Compound, Symmetry, System, Method, Remark, Substitution energy [eV]
hexagonal LiBa3N, "P63/mmc, No. 194", "Li-site In (InLi), on 1 of 6 sublattice sites", PET-OMat-S (machine-learned potential), -, -0.95
hexagonal MoSSe, "P-6m2, No. 187", "Se-site As (AsSe), on 1 of 8 sublattice sites", r²SCAN+D3(BJ), -, 1.67
Pb2SSe, Pmmn, "N substituting for Se, 1 in 8", PBE, doubtful, 3.40
monoclinic ordered Sc0.8In0.2N, "C2/m, No. 12", "N-site O (ON) (next to 1 In and 5 Sc), on 1 of 15 sublattice sites", MACE-MPA-0+D3(BJ) (machine-learned potential), -, -3.02
MoRuAl4, Cmmm, "In substituting for Al (next to 9 Al, 2 Mo and 3 Ru), 1 in 24", MACE-MPA-0 (machine-learned potential), -, 1.35
Mg2TiGeO6, R3, "Hf substituting for Ti, 1 in 4", PBE, doubtful: it includes the strain energy of another functional's geometry, -0.72
trigonal YAl3In2N6, "P3m1, No. 156", "N-site C (CN) (site 1 of 6), on 1 of 24 sublattice sites", r²SCAN+D3(BJ)-ATM, -, 4.30
orthorhombic ordered Sn0.75Ge0.25O2, "Pmmm, No. 47", "O-site F (FO) (site 1 of 4), on 1 of 16 sublattice sites", r2SCAN, -, 0.35
BN, P-6m2, "O substituting for N (site 1 of 2), 1 in 18", LDA, doubtful: it includes the strain energy of another functional's geometry, 1.52
Heusler ScCu2In, "Fm-3m, No. 225", "In-site Al (AlIn), on 1 of 8 sublattice sites", r2SCAN, doubtful, -0.34
trigonal SnSi5, "P3m1, No. 156", "Sn-site In (InSn), on 1 of 4 sublattice sites", MACE-MPA-0 (machine-learned potential), -, 0.37
Sn4S5Se3, Pm, "Cl substituting for Se (site 3 of 3), 1 in 6", PBE+D3(BJ), doubtful, -0.69